First-principles data

compound & space group & case & method & remark & A$_{iso}$(¹³⁹La) [MHz] & anisotropic HF constant b of ¹³⁹La (defined by A∥ = a + 2b) [MHz] \\
\hline
hexagonal La2O3 & P-3m1 & Ge on La's site next to N on O's site, charge +1, spin 1/2, on the O site with 4 La at a mean 2.39 Å, about C1 symmetry, nucleus: La with 6 O at 2.33 to 2.64 Å and 1 N at 3.26 Å, 3.26 Å from the atom with the most spin & r²SCAN on HSE06 geometries & this charge is never the stable one; the isotropic part lacks core polarization & -6.63 & 0.76 \\